TiNb2Cd (P42/mmc)
functional: PBEsol
incompressibility: 151 GPa